Calculated properties

## amorphous Ga-Zn oxide (Ga:Zn = 1:2), O atom (bonded to 1 Ga and 2 Zn; 2.93 Å from the defect) at interstitial H (charge -1; as a hydroxyl; nearest metals Ga at 2.3 Å, Zn at 2.4 Å, Zn at 2.6 Å, Zn at 2.7 Å and Zn at 3.0 Å)
HSE06 on r2SCAN geometries results
remark: such values missed their lab check; a learned potential made the glass; metals trap two of the electrons, and in HSE06 such forms are almost never as stable as charge +1; includes a lasting rearrangement of the glass
NQCC C_Q for ¹⁷O: -4.34 MHz

## bare Ir(111), band of the skeletal bend at N bonded to two C, Hf and Ir (mixed with the skeletal bend at Hf bonded to three Ir and three N; the lower in wavenumber of 2 such; 2 modes per cell) at the reacting site after the step Hf(NMe2)4 → Hf(NMe2)3* + NMe2*, 1.0 nm² cell
DFT (PBEsol) results
remark: such values missed their lab check in r2SCAN+rVV10; the product may have lower forms
intensity-weighted band centre (harmonic): 439 cm⁻¹

## gaseous GaCp3, name: tris(cyclopentadienyl)gallium
ωB97M-V//ωB97X-D3(BJ) results
C 2p contribution to the orbital from which the electron is removed in vertical ionisation: 98 %
RMS radius of the vertically ionized orbital: 2.1 Å

## the reaction Mo(OH)Cl4* + H* → MoCl4* + H2O* on Si-terminated Mo5Si3(110)
optB88-vdW//rev-vdW-DF2 results
remark: the same calculation in rev-vdW-DF2 missed its lab check; the barrier may be far too high, as the path may not begin at the reactant's lowest pose; only an estimate, as no saddle converged; further bonds break past the saddle
transition-state energy relative to the separately adsorbed reactants: 1.87 eV

## HfO2 (space group Pca21), C on O's site next to Ti on Hf's site, charge -1, spin 1/2, on the O site with 3 Hf at a mean 2.10 Å, about C1 symmetry, nucleus: Ti with 1 C at 1.89 Å and 6 O at 2.07 to 2.38 Å, part of the defect, 1.89 Å from the atom with the most spin
r2SCAN on HSE06 geometries results
remark: transition-metal guests' couplings missed their lab check; this charge is never the stable one; the electron may be partly the host's own; the orbital term is left out, and may be large; in a test radical the isotropic part was over 25% off the all-electron value
A$_{dip}$(⁴⁷Ti) (A∥ = A$_{iso}$ + 2A_dip): 2.26 MHz

## bare TiN(111), ending in Ti, O atom (bonded to 3 Ti of the surface; one of 4 alike) of reacted RuO4 (split into Ru (on Ti) and 4 × O (on Ti)), coverage 1.08 × 10¹⁴ cm⁻²
RPBE ΔSCF on r2SCAN+rVV10 geometries results
remark: not checked against measurements; other products may be lower
BE(O 1s) + Φ(adsorbate-free surface) − BE(O 1s, O bonded to Ru in RuO$_{4}$ gas): -4.54 eV

## 2H-WS2 (space group P63/mmc), C on S's site next to a vacancy of W, 2H polytype, at the measured lattice, charge 0, C1 symmetry, local vibrational mode: the 2nd highest of 6, mainly a stretch of S-C
DFT (r2SCAN) results
¹²C→¹³C isotope shift of the harmonic frequency for the defect's C atom: -25.0 cm⁻¹
isotopic shift of the harmonic frequency on replacing ³²S with ³⁴S at one site 1.79 Å from the C atom of the defect: -3.1 cm⁻¹

## Ni$_{2}$Al$_{3}$ (space group P$\bar{3}$m1, #164), vacancy-assisted Ti migration, substitutional on the Ni site, paired with V_Ni
optB86b-vdW on r2SCAN geometries results
remark: not checked against measurements
solute–vacancy binding energy (positive = attractive): 1.25 eV

## amorphous-phase In$_{2}$O$_{3}$, O atom (bonded to 3 In; 3.06 Å from the defect) at an O vacancy (charge +2; the missing O was bonded to 3 In; nearest metals In at 2.3 Å, In at 2.3 Å, In at 2.6 Å, In at 3.0 Å and In at 3.5 Å)
HSE06 on r2SCAN geometries results
remark: such values missed their lab check; a learned potential made the glass; includes a lasting rearrangement of the glass
NQCC C_Q for ¹⁷O: 3.46 MHz

## amorphous SiO$_{2}$ surface with 4.1 OH groups per nm², band of the symmetric C-H stretch of CH3 bonded to C (one mode per cell) at the reacting site before the step O-H* + O-Ru(EtCp)* → (O)2Ru* + EtCpH (earlier: Ru(EtCp)(dmpd) binds at O-H and loses dmpd as Hdmpd; dmpd = 2,4-dimethylpentadienyl), in-plane cell area of 1.5 nm²
r2SCAN+rVV10 results
remark: one small patch, and a learned potential made the glass
avg. bond length (stretching bonds): 1.093 Å
bond-projected interatomic force constant in Cartesian coordinates: 29.8 eV/Å²

## first transition state in the aqueous cleavage of the Si-O bond of Si(OH)3-OH by water, 1 further explicit water, in pure water, associative path; at this point: Si-O forms
ωB97M-V/SMD//B3LYP-D4 results
Wiberg bond order (WBO) of the silicon–oxygen bond to the leaving group: 0.69
IAO charge on the central Si atom: 1.90 e
q$_{IAO}$(leaving O): -0.90 e
Wiberg bond order (WBO) of the forming silicon–oxygen bond: 0.24

## reactant adduct in the vapor-phase protolysis step MoO$_{2}$(CH$_{3}$O)Cl + CH$_{3}$OH → MoO$_{2}$(CH$_{3}$O)$_{2}$ + HCl, 2S+1 = 1
PBE0-D3(BJ)//ωB97X-D3(BJ) results
remark: not checked against measurements
relative enthalpy at 298 K (vs. separated reactants): -40.9 kJ mol⁻¹

## oxygen vacancy near the a-ZrO$_{2}$/a-SiO$_{2}$ interface, distance from interface 1 into the amorphous ZrO$_{2}$: 1.2 Å
DFT (r2SCAN) results
remark: one site in one model; shallow levels aren't counted; the defect moves or rebonds away from this site; a lower structure may be missing
stable charge state at the VBM of amorphous ZrO$_{2}$: 2 e
stable charge state with the Fermi level at the conduction band minimum of a-ZrO$_{2}$: 0.00 e

## the reaction Si3H8* → SiH3SiH2* + SiH3* on Si-terminated NiSi2(111) precovered with 7.8 CO per nm², 1.15 nm² cell
harmonic transition-state theory on rev-vdW-DF2 results
remark: this method missed its lab check on clean surfaces' barriers; the surface itself rearranges; the layer rearranges into a lower form than its reference; an adsorbed state may be short-lived; the layer has a lower arrangement that the search missed; counts from the reactant's rearranged layer; the top may be too high, as its layer is in a higher form than the reactant's; the layer is metastable; only an estimate, as no saddle converged
decadic logarithm of the forward rate coefficient in s⁻¹ at 200 °C: -4.2
decadic logarithm of the forward rate coefficient in s⁻¹ at 300 °C: -1.5
decadic logarithm of the forward rate coefficient in s⁻¹ at 400 °C: 0.5

## the reaction Al(CH3CH(CH2)CH3)3* → Al(CH3CH(CH2)CH3)2* + CH3CH(CH2)CH3* on Al/Ni-terminated NiAl(110) precovered with 7.3 CO per nm², 1.64 nm² cell
harmonic transition-state theory on RPBE//rev-vdW-DF2 results
remark: it may split as it lands; the barrier may be far too high, as the top wasn't joined to the reactant; no saddle, as the path falls straight to the products; may be too fast, as any rise to the separated fragments isn't counted; the reactant is unbound in this method, so this means little
decadic logarithm of the forward rate coefficient in s⁻¹ at 200 °C: -5.9
decadic logarithm of the forward rate coefficient in s⁻¹ at 300 °C: -2.9
decadic logarithm of the forward rate coefficient in s⁻¹ at 400 °C: -0.9

## NbAs (space group I41md), free-standing 0.69 nm thick (100) film, 4 atomic layers, with 2.4 N atoms/nm² adsorbed in an ordered layer on the top face
PBEsol on rescaled r2SCAN geometries results
remark: functionals differ widely on its moments
max. site magnetic moment: 0.06 μB
lowest site magnetic moment (largest moment taken as positive): 0.00 μB
sum of local magnetic moments per 17-atom cell: 0.16 μB

## germanium, V$_{Ge}$-N$_{Ge}$, at the measured lattice, charge -2, spin 1/2, about Cs symmetry, nucleus: Ge with 4 Ge at 2.46 to 2.53 Å, 2.53 Å from the atom with the most spin, mean of 2 alike
r2SCAN on HSE06 geometries results
remark: probably depends on the cell's size; sensitive to the k-mesh
site spin magnetisation (Voronoi-cell integration): 0.069 electrons

## amorphous phase of In-Ga-Zn-O with 1:4:1 cation stoichiometry, O atom (bonded to 2 In, 1 Ga and 1 Zn; 3.00 Å from the defect) at an O vacancy holding one H (charge +1; as H on metal; the missing O was bonded to 1 In, 2 Ga and 1 Zn; nearest metals Ga at 1.8 Å, In at 2.3 Å, Ga at 2.8 Å, Zn at 2.9 Å and Zn at 3.2 Å)
LAK on r2SCAN geometries results
remark: such values missed their lab check; a learned potential made the glass
NQCC C_Q for ¹⁷O: 1.15 MHz

## vitreous MgSiO$_{3}$, reaction Si-O + HCl → Si-Cl + H-O of one molecule with one Si-O bond, at a representative 1.6 Å Si–O bond, with the attacked Si coordinated by 4 O, and the leaving O by 1 Si and 2 Mg at 103° and 137° to that bond
PBE0-D3(BJ) on r2SCAN+rVV10 geometries results
remark: a learned potential made the glass
calculated gamma-point energy gap of the simulation cell before exposure to the molecule: 6.10 eV

## CoSi2 (space group Fm-3m), randomly placed Ag atoms on Co sites, 12.1 per 100 lattice sites, or 36% of the Co sites
LDA on PBEsol geometries results
Fermi-level DOS per atom: 0.29 states/(eV atom)

## free-standing 1T-ZrS$_{2}$ monolayer with Sb at the S site
dielectric-dependent range-separated hybrid r2SCAN results
remark: such values missed their lab check
acceptor level (0/1−) above E$_{v}$: 1.77 eV
acceptor level (0/1−) below E$_{c}$: 1.09 eV
ε(0/-1) − E$_{vac}$: -5.74 eV

## C_O-H complex near the a-Al$_{2}$O$_{3}$/a-InGa$_{3}$Zn$_{2}$O$_{8}$ interface, distance from interface 1 into the amorphous InGa$_{3}$Zn$_{2}$O$_{8}$: 5.9 Å
TASK results
remark: one site in one model; a metastable level in HSE06; the glass itself may hold the carrier; the passivant doesn't stay bonded at the defect; includes a wider rearrangement of the stack; the same calculation in HSE06 missed its lab check
defect level (+4/+3) above E$_{V}$ of a-InGa$_{3}$Zn$_{2}$O$_{8}$: 0.36 eV

## Si$_{3}$H$_{8}$* scission to SiH$_{3}$SiHSiH$_{3}$* + H* over Ni-terminated δ-phase Ni$_{2}$Si (100) (lattice axes b < a < c) carrying 5.7 preadsorbed CO per nm², in-plane cell area 1.05 nm²
optB88-vdW//rev-vdW-DF2 results
remark: the same calculation in rev-vdW-DF2 missed its lab check on clean surfaces' barriers
E$_{a}$,app (from the gas-phase reactant): -1.04 eV
transition-state energy relative to that on the clean surface, both referenced to the gas phase: 1.69 eV

## CuAu-ordered GaAlAs2 (space group P-4m2), Nb on Ga's site, an ordered alloy
DFT (r2SCAN) results
nearest-neighbour Nb–As distance, charge state +2: 2.50 Å
Δr(Nb) from the lattice site, q = +2: 0.04 Å
nearest-neighbour Nb–As distance, charge state +1: 2.52 Å
Δr(Nb) from the lattice site, q = +1: 0.03 Å
nearest-neighbour Nb–As distance, charge state 0: 2.55 Å
Δr(Nb) from the lattice site, q = 0: 0.03 Å

## gaseous Fe(C4H6)(CO)3, name: (butadiene)tricarbonyliron
binary-encounter-Bethe (BEB) theory on G0W0 levels//ωB97X-D3(BJ) results
remark: not checked against measurements
Maxwellian-averaged ionization rate coefficient at an electron temperature of 2 eV: 6.6e-16 m³/s
Maxwellian-averaged ionization rate coefficient at an electron temperature of 3 eV: 4.5e-15 m³/s
Maxwellian-averaged ionization rate coefficient at an electron temperature of 5 eV: 2.7e-14 m³/s
Maxwellian-averaged ionization rate coefficient at an electron temperature of 10 eV: 1.4e-13 m³/s

## amorphous phase of In-Ga-Zn-O with 2:1:3 cation stoichiometry, O atom (of a hydroxyl; neighbours Ga at 1.91 Å (which has 4 O), Zn at 2.23 Å (5 O), In at 2.30 Å (6 O); H at 1.012 Å; 1.01 Å from the defect) at interstitial H (charge +1; as a hydroxyl; nearest metals Ga at 2.2 Å, Zn at 2.4 Å, Zn at 2.6 Å, Ga at 2.9 Å and In at 2.9 Å), 1 eV line broadening, absolute energy scale set by the measured peak of ZnO
r2SCAN with half a core hole results
remark: such values missed their lab check; a learned potential made the glass
onset energy of the oxygen K-edge NEXAFS spectrum at the 0.25 Mb level: 533.60 eV
centre of gravity of the oxygen K-edge X-ray absorption spectrum over 528–548 eV: 540.12 eV
O K-edge XAS peak position (1st of 2 peaks): 536.2 eV
hν at the 2nd of 2 O K-edge absorption maxima: 539.7 eV

## reaction step from Zn(C$_{2}$H$_{5}$)$_{2}$* and WCl$_{6}$* to Zn(C$_{2}$H$_{5}$)$_{2}$Cl* and WCl$_{5}$* on the W(110) facet
r2SCAN+rVV10//rev-vdW-DF2 results
remark: the same calculation in rev-vdW-DF2 missed its lab check; only an estimate, as no saddle converged
transition-state energy relative to the separately adsorbed reactants: 0.73 eV

## AlN(10$\bar{1}$0) with NH$_{2}$ and H coadsorbed one per site on all first-layer Al and N atoms respectively, band of the rock of NH2 bonded to Al (mixed with the wag of NH2 bonded to Al; the higher in wavenumber of 2 such; one mode per cell) at the reacting site after the step N-H* + HfCl4 → N-HfCl3* + HCl, in-plane cell area of 0.9 nm²
HSE06-D3(BJ) results
remark: not checked against measurements; this method's intensities are noisy here, and weak ones by twofold or more; the product may have lower forms
infrared band strength per cell for out-of-plane polarisation: 0.2 km/mol

## amorphous In-Ga mixed oxide with a molar In-to-Ga ratio of 2:1, O atom (of a hydroxyl; neighbours In at 2.15 Å (which has 5 O), In at 2.20 Å (6 O), In at 2.25 Å (6 O); H at 0.986 Å; 0.99 Å from the defect) at interstitial H (charge +1; as a hydroxyl; nearest metals In at 2.5 Å, In at 2.7 Å, Ga at 2.7 Å, In at 2.7 Å and In at 2.9 Å)
r2SCAN with a full core hole results
remark: such values missed their lab check; a learned potential made the glass
shift in the O K-edge absorption threshold with respect to the same atom without the defect: 2.39 eV
O K-edge NEXAFS centroid shift referenced to the same atom without the defect: 1.11 eV

## gas-phase dissociative electron attachment e⁻ + MnEt(CO)4 → Mn(CO)4⁻ + C2H5
PBE0-D3(BJ)//ωB97X-D3(BJ) results
remark: not checked against measurements
0 K thermochemical threshold energy: 0.24 eV

## Si$_{0.5}$Ge$_{0.5}$ (100) (2×1) dimer-reconstructed surface, one H per dimer atom, with 13.1 extra O/nm², recoil ejection of H from the surface, outermost H coordinated to 1 O of the surface, kicked straight out along the normal, lateral cell area 1.22 nm², 0 K
r2SCAN molecular dynamics results
remark: not checked against measurements
outward kinetic energy of escaped hydrogen (estimated, 6.822 eV recoil): 0.04 eV
outward kinetic energy of escaped hydrogen (estimated, 7.609 eV recoil): 1.24 eV

## hydrolysis of the Si–Ge bond in the SiGe cluster model Si(GeH$_{3}$)(OH)$_{2}$-GeH$_{3}$ by H2O in aqueous solution, associative mechanism, in pure water, 2 extra water molecules treated explicitly
ωB97M-V/SMD//B3LYP-D4 results
remark: this method missed its lab check; ωB97M-V's barriers for Ge and SiGe are far above those from measured etch rates
gas-phase electronic contribution to the activation free energy at 25 °C: 69.2 kJ mol⁻¹
implicit solvation contribution to the free energy barrier at 25 °C: -19.7 kJ mol⁻¹
vibrational zero-point term in the activation Gibbs energy at T = 25 °C: -11.9 kJ mol⁻¹
thermal contribution to the activation enthalpy (excluding zero-point energy) at 25 °C: -2.0 kJ mol⁻¹
entropic barrier −TΔS‡ at 25 °C: 43.8 kJ mol⁻¹